First-principles data

According to DFT (PBE), the (1 1 1) Pd surface (thickness t = 9.0 Å) has a surface energy γ of 1.4 J/m². As measured, Pd (fcc, Fm-3m) has a mean surface energy of 2.1 J/m².
According to DFT (PBEsol), the (001) surface of ZnP2 (space group P41212) (9.2 Å film) has a surface energy γ of 0.6 J/m².
At the revPBE level, the (1 1 0) MgZnO2 surface (space group P4/mmm) (thickness t = 6.4 Å) shows a surface energy γ of 0.8 J/m².
According to MACE-MPA-0 (machine-learned potential), the (10-10) PbSnS2 surface (space group R-3m) (thickness t = 4.8 Å) has a surface energy γ of 0.2 J/m².
According to DFT (PBE), the (1 1 1) Al3Ag surface (space group Pm-3m) (thickness t = 4.7 Å) (remark: doubtful: it includes the strain energy of another functional's geometry) has a surface energy γ of 0.6 J/m².
According to DFT (PBE), the (11-20) wurtzite BN surface (thickness t = 7.7 Å) has a surface energy γ of 2.2 J/m².
According to r2SCAN+rVV10, the (110) surface of cubic Cs3AlF6 (space group Fm-3m) (9.8 Å film) has a surface energy γ of 0.4 J/m².
At the MACE-MPA-0 (machine-learned potential) level, the (1 1 0) zinc-blende GaN surface (space group F-43m) (thickness t = 6.4 Å) shows a surface energy γ of 1.5 J/m².